Calculated properties

Formula  Space group  System  Method  Result
CsCaMnCl6  C2  (100) surface, 13.8 Å thick  N12  largest single-site spin moment (m_max) 3.584 Bohr magnetons
IrNi3CuAl5  P4mm  (110) surface, 4.1 Å thick  GGA-PBEsol  work function φ 4.80 eV